Simulation summary

| crystal | space group | theory | states at Fermi level with spin-orbit coupling [per eV per atom] |
|---|---|---|---|
| CrSn2Se4 | Pbam, orthorhombic | r2SCAN meta-GGA | 0.38 |